DFT results

When an O atom (bonded to 3 In and 1 Ga; 2.83 Å from the defect) at interstitial H (charge -1; as H on metal; nearest metals Ga at 1.5 Å, Ga at 3.0 Å, In at 3.0 Å, Ga at 3.1 Å and Ga at 3.2 Å) in a-InGaO (In:Ga = 3:1) is calculated with DFT (r2SCAN) (remark: not checked against measurements; a learned potential made the glass; usually not the lowest form at this charge; without the cell's charged background, about 0.2 eV higher per unit of positive charge; with the core hole its sign may differ), the initial-state O 1s core-level binding energy shift relative to the O average in the defect-free film is 0.35 eV and the initial-state contribution to the O 1s binding energy shift, referenced to the same atom with no defect present is -0.08 eV.
We ran ωB97X-D3(BJ) on gaseous W(C6H6)(CO)2⁺ (doublet, cation of: (benzene)dicarbonyltungsten) and found that its vibrational zero-point energy is 3.249 eV.
We ran PBEsol ΔSCF on r2SCAN+rVV10 geometries on an O atom (in OH; bonded to H, and to Ir of the surface) of reacted EtCOOH (split into C3H5O (on Ir and O) and OH (on Ir)) on p(2×2)-O/Ir(111) (0.25 ML, fcc hollow) (adsorbate coverage of 0.98 per nm²) (remark: not checked against measurements; other products may be lower) and found that its core-level O 1s binding-energy shift (relative to O bonded to H and C in gaseous EtCOOH, after adding the adsorbate-free surface's work function) is -4.47 eV.
When a H interstitial in wurtzite AlN (total magnetic moment 0 μB for q = +1 and 1 μB for q = 0, metastable configuration at q = 0) is calculated with DFT (r2SCAN) (remark: one charge is never the lowest (negative U); from an extrapolated curve; such barriers missed their lab check, and real ones can be far lower), the classical electron capture barrier at charge +1 from the configuration coordinate diagram is 0.16 eV, the activation barrier for capture of an electron at charge +1, Marcus model is 0.18 eV and the ΔE$_b$ for h⁺ capture (Marcus), initial charge state 0 is 1.21 eV.
We ran hybrid DFT (HSE06) on C on O's site next to N on O's site in monoclinic HfO2 (P21/c) (charge 0, spin 1/2, on the O site with 4 Hf at a mean 2.20 Å and the O site with 3 Hf at a mean 2.08 Å, about C1 symmetry, nucleus: N with 1 C at 1.46 Å and 4 Hf at 2.09 to 2.55 Å, part of the defect, 1.46 Å from the atom with the most spin) (remark: this charge is never the stable one) and found that its net p-electron spin within the atom's projector augmented-wave sphere is 0.086 electrons.
We ran DFT (r2SCAN) on Sn on Ti's site in Ti5Si3 (P63/mcm) (the lowest of the inequivalent sites) (remark: not checked against measurements) and found that its dissolution energy of Sn with elemental bulk Sn and Ti as reference states is 2.18 eV.
When the gas-phase reaction ZnMe(O2CH) → ZnMe + O2CH is calculated with r2SCAN-D4//PBE0-D3(BJ) (remark: not checked against measurements), the bond dissociation enthalpy at 298 K is 407.6 kJ/mol.
We ran RPBE ΔSCF on r2SCAN+rVV10 geometries on an F atom (bonded to B, and to Ti of the surface; one of 2 alike) of intact adsorbed BF3 on clean TiN(100) surface (adsorbate coverage of 0.86 per nm²) (remark: not checked against measurements) and found that its F 1s binding energy shift relative to F bonded to B in gas-phase BF$_3$ (work function of the adsorbate-free surface added) is -5.18 eV.
When diffusion of the O$_\text{S}$-V$_\text{S}$ complex in cubic ZnS (path: the lowest for long-range travel, charge 0) is calculated with hybrid DFT (HSE06) (remark: a rival form or path lies close; not checked against measurements), the migration volume ΔV$_m$ = ∂E$_m$/∂P is 41.2 Å³, the lowest slope of migration energy vs. tensile biaxial strain in the (001) plane among hop orientations is -216 meV/%, the highest slope of migration energy vs. tensile biaxial strain in the (001) plane among hop orientations is -111 meV/%, the minimum strain derivative of the migration barrier over orientations, uniaxial stress along [110] (tensile strain positive) is -141 meV/% and the maximum strain derivative of the migration barrier over orientations, uniaxial stress along [110] (tensile strain positive) is -41 meV/%.
We ran RPA@PBEsol//r2SCAN+rVV10 on H2O adsorbed on bare C54-TiSi2(001) (coverage 0.64 per nm², intact) (remark: not checked against measurements; the thin slab distorts; the surface is metastable, as it has a lower form) and found that its electronic adsorption energy ΔE$_{ads}$, exothermic negative is -0.82 eV.
We ran DFT (r2SCAN) on an O atom (neighbours Ga at 1.83 Å (which has 4 O), In at 2.10 Å (4 O), In at 2.19 Å (4 O); 2.53 Å from the defect) at interstitial H (charge -1; as H on metal; nearest metals Ga at 1.7 Å, In at 2.0 Å, In at 2.7 Å, Ga at 3.1 Å and Ga at 3.1 Å) in InGaZnO$_4$ quenched into the amorphous state at 270 K ps⁻¹ (remark: such values missed their lab check; a learned potential made the glass; usually not the lowest form at this charge) and found that its ¹⁷O QCC (C_Q) is 5.16 MHz and its η$_Q$ is 0.19.
When In(acac)3 adsorbed on hydroxylated wurtzite ZnO(0001), with 5.6 bridging OH per nm² (0.69 intact molecules per nm²) is calculated with r2SCAN+rVV10 (remark: partly dissociated, with a bond stretched by over 18%; the slab has an unscreened polarization field; a bond of the surface opens), the sum of the net atomic Bader charges over the adsorbate is -0.09 e and the E$_{vac}$(after adsorption) − E$_{vac}$(before adsorption) is 0.57 eV.